Calculated properties

Within PBE0, In substituting for Hf neighboring Si substituting for Hf in monoclinic HfO2 [P21/c] (remark: the host may rearrange around In_Hf–Si_Hf(+2); the host may rearrange around In_Hf(+1)) is found to have a pairing energy (isolated defects minus complex) for In_Hf^+ + Si_Hf^+ ⇌ (In_Hf–Si_Hf)^2+ of 0.49 eV.